Compound  Symmetry  Case  Theory  Remark  Result
monoclinic SnTaTe4  P2/m  -  vdW-DF-cx  doubtful: it includes the strain energy of another functional's geometry  formation energy per atom -0.20 eV/atom
Ti4Al2CN  P-3m1  (11-20) surface, 6.1 Å film  r2SCAN  -  N(E) within ~0.2 eV of EF 0.585 states/eV per atom